Computed values

We ran HSE06 on the (11-20) surface of Eu2PBr (R-3m) (6.3 Å film) (remark: doubtful: it includes the strain energy of another functional's geometry) and found that its E_surf is 0.77 J m⁻². We ran HISS on the (001) surface of V10Mn (C2/m) (14.6 Å film) (remark: doubtful: it includes the strain energy of another functional's geometry) and found that its E_surf is 2.84 J m⁻². We ran BEEF-vdW on the (010) face of Y₆PSe₃S₂ (C2/m, no. 12) (17.7 Å film) (remark: doubtful: it includes the strain energy of another functional's geometry) and found that its E_surf is 0.97 J m⁻². We ran r²SCAN on the (010) surface of Au2Ag3 (Immm) (6.1 Å film) and found that its E_surf is 1.06 J m⁻². When the (010) face of ScPdAu₄ (C2/m, no. 12) (12.9 Å film) is calculated with PET-OMAD-S (machine-learned potential), the E_surf is 1.35 J m⁻². We ran LDA on the (100) face of AlB₂P₂As (C2, no. 5) (5.1 Å film) (remark: doubtful: it includes the strain energy of another functional's geometry) and found that its E_surf is 1.49 J m⁻². When the (100) face of NdRh₂P₂ (P4/nmm, no. 129) (4.1 Å film) is calculated with PET-OMat-S (machine-learned potential), the E_surf is 1.09 J m⁻². When the (112̄0) face of Li₂TiN₂ (P3̄m1, no. 164) (6.1 Å film) is calculated with rev-vdW-DF2 (remark: doubtful: it includes the strain energy of another functional's geometry), the E_surf is 1.64 J m⁻². When the (100) face of VMo₅ (Cmmm, no. 65) (8.8 Å film) is calculated with PET-OMat-S (machine-learned potential), the E_surf is 2.82 J m⁻². When the (100) face of HgTlCl (P4/nmm, no. 129) (8.7 Å film) is calculated with WC (remark: doubtful: it includes the strain energy of another functional's geometry), the E_surf is 0.20 J m⁻². When the (101) face of Ca₄AlSn₃ (I4/mcm, no. 140) (13.3 Å film) is calculated with HSE06 (remark: doubtful: it includes the strain energy of another functional's geometry), the E_surf is 0.81 J m⁻². When the (110) surface of MgYPdAu (F-43m) (7.2 Å film) is calculated with r2SCAN+SOC (remark: doubtful: it includes the strain energy of another functional's geometry), the E_surf is 1.06 J m⁻². We ran HSE06 on the (110) face of Zr₂AgIn (P4/mmm, no. 123) (8.8 Å film) (remark: doubtful: it includes the strain energy of another functional's geometry) and found that its E_surf is 1.51 J m⁻². We ran HSE06 on the (110) face of Rh₅Pt₃ (P4/mmm, no. 123) (7.7 Å film) (remark: doubtful: it includes the strain energy of another functional's geometry) and found that its E_surf is 2.42 J m⁻². We ran MACE-MPA-0 (machine-learned potential) on the (110) surface of TaCoCuAl (P4mm) (4.0 Å film) and found that its E_surf is 1.79 J m⁻². When the (110) face of Ti₂Fe (I4/mmm, no. 139) (12.5 Å film) is calculated with HSE06 (remark: doubtful: it includes the strain energy of another functional's geometry), the E_surf is 2.32 J m⁻². We ran r²SCAN on the (100) face of Sr₃Au₂In₇ (C2/m, no. 12) (10.0 Å film) and found that its E_surf is 0.60 J m⁻². We ran HSE06 on the (010) surface of RuAgO4 (P-1) (4.8 Å film) (remark: doubtful: it includes the strain energy of another functional's geometry) and found that its E_surf is 0.22 J m⁻². When the (101̄0) face of CoIn₈ (P6̄2m, no. 189) (6.7 Å film) is calculated with HISS (remark: doubtful: it includes the strain energy of another functional's geometry), the E_surf is 0.55 J m⁻². When the (100) face of magnesium sesquicarbide (C2/m, no. 12) (9.3 Å film) is calculated with r²SCAN, the E_surf is 1.81 J m⁻². We ran LDA on the (010) face of PtAuAg₂ (C2/m, no. 12) (8.5 Å film) (remark: doubtful: it includes the strain energy of another functional's geometry) and found that its E_surf is 1.83 J m⁻². When the (001) face of FeRh₂Al₈ (Immm, no. 71) (10.7 Å film) is calculated with r2SCAN+rVV10 (remark: not the ground state; doubtful: it includes the strain energy of another functional's geometry), the E_surf is 2.01 J m⁻². When the (112̄0) face of CsTlZn₂Sb₂ (P3̄m1, no. 164) (11.3 Å film) is calculated with vdW-DF3-opt1 (remark: doubtful: it includes the strain energy of another functional's geometry), the E_surf is 0.43 J m⁻². We ran PBEsol on the (10-10) surface of Pt3SeTe5 (P31m) (6.0 Å film) and found that its E_surf is 0.88 J m⁻².